First-principles data

[r²SCAN] Hf4C3Sb in P63/mmc, neutral H interstitial, 48-atom cell, from the pure elements: ΔE_f = 0.84 eV
[PET-MAD-S 1.6 (machine-learned potential)] Mg14InBi in P-6m2, neutral Mg vacancy (VMg) (next to 2 In and 10 Mg), 48-atom supercell, referenced to the pure elements: ΔE_f = 0.79 eV
[HISS] ScRh3B4 in P6_3/m, Sc-site Y (YSc), 1/4 substitution: density of states within about 0.4 eV of the Fermi energy = 0.123 states/eV per atom
[r²SCAN] Ta2MoCN2 in Pm: density of states within about 0.4 eV of the Fermi energy = 0.184 states/eV per atom
[HSE06+D3(BJ)] ordered HfSSe0.25Te0.75 in P3m1, Hf-site Nb (NbHf) (next to 3 S and 3 Se), 1/12 substitution: density of states within about 0.4 eV of the Fermi energy = 0.274 states/eV per atom
[LDA] ScTi2Ga4 in I4/mmm, neutral Ga vacancy (VGa), calculated in a cell of 28 atoms: density of states within about 0.4 eV of the Fermi energy = 0.877 states/eV per atom
[PBEsol] NbRuNiAl in I-4m2, neutral antisite Al on the Ni sublattice (AlNi), 32-atom supercell, referenced to the pure elements: ΔE_f = 0.28 eV
[PBEsol] Y2IrSi(010) slab in Amm2, 10.3 Å slab: γ_surf = 1.50 J/m^2